First-principles data

crystal & space group & system & theory & result \\
\hline
MgPd$_6$Zn$_5$ & No. 65 & - & hybrid DFT (HSE06) & density of states N(E) averaged over approximately E$_F$ ± 0.4 eV 0.203 states/eV per atom \\
UAsSb & No. 129 & substitutional tin impurity at the arsenic site (Sn$_{As}$), 1 in every 8 substituted & DFT-PBEsol & density of states N(E) averaged over approximately E$_F$ ± 0.4 eV 1.995 states/eV per atom; spin polarization P close to the Fermi level 2.53 %; total spin moment per cell 0.650 μ_B; largest single-site spin moment (m$_{max}$) 1.675 μ_B \\
PtNb2S6 & C2/m & - & rev-vdW-DF2 & cell volume per atom 19.2 Å^3/atom \\
Hf$_2$TiSe$_6$ & No. 162 & 2D sheet, number of layers: 1 & HSE06+D3 & electron affinity χ 5.01 eV \\
LaSAt & R-3m & As substituting for S, 1 in 8 & HSE06+D3(BJ) & theoretical maximum gap around the Fermi energy 1.687 eV; theoretical energy gap between occupied and unoccupied states 1.101 eV; total spin moment per cell 1 μ_B; largest single-site spin moment (m$_{max}$) 0.308 μ_B \\
GaAl$_2$PSb$_2$ & No. 156 & substitutional magnesium impurity at the aluminum site (Mg$_{Al}$) (next to 4 Sb), 1 in every 18 substituted & r2SCAN+SOC & theoretical energy gap between occupied and unoccupied states 0.000 eV \\
Nb$_3$B$_2$ & No. 127 & substitutional nitrogen impurity at the boron site (N$_{B}$), 1 in every 12 substituted & DFT (r2SCAN) & energy of substitution 1.06 eV \\
(100) Hf$_5$C$_4$N surface & No. 12 & 4.7 Å thick film & DFT (r2SCAN) & work function Φ 4.35 eV \\
MgHg$_2$Te$_3$ & No. 9 & - & MS-B86bl & hole effective mass (harmonic mean over directions) 0.121 m_e \\
Sn2PbTeO4Br2 & Amm2 & - & DFT-PBEsol & polycrystalline transverse sound velocity 1.937 km s⁻¹; Debye temperature from elastic wave velocities 240.2 K \\
Ta$_2$Rh$_2$In & - & (001) slab, roughly 8 angstroms thick, using the ordered phase's crystallographic axes, outermost tantalum atoms replaced by vanadium & DFT-PBEsol & work function Φ 3.90 eV \\
Sc$_4$PtAu$_2$Zn & No. 166 & - & PET-OMat-S (machine-learned potential) & elastic stiffness constant C$_{44}$ 25.52 GPa; Poisson's ratio ν$_H$ in the Hill approximation 0.356; polycrystalline P-wave velocity 3.929 km s⁻¹; polycrystalline transverse sound velocity 1.859 km s⁻¹; Debye temperature from elastic wave velocities 232.7 K \\
FeAl$_5$ & No. 140 & - & DFT (r2SCAN) & lattice parameter a 6.238 Å; unit-cell parameter c 9.523 Å \\
MnCo$_4$Ga$_3$ & No. 166 & - & DFT (r2SCAN) & density of states N(E) averaged over approximately E$_F$ ± 0.4 eV 0.628 states/eV per atom; spin polarization P close to the Fermi level 2.51 %; largest single-site spin moment (m$_{max}$) 3.364 μ_B \\
rubidium calcium chloride (RbCaCl$_3$) & No. 127 & (100) surface, 7.4 Å thick film & hybrid DFT (HSE06) & electron affinity χ 1.58 eV \\
InGaTe & P3m1 & - & MACE-MPA-0 (machine-learned potential) & minimum optical phonon frequency ω$_{min}$ at the Γ point (imaginary modes negative) 67.65 1/cm \\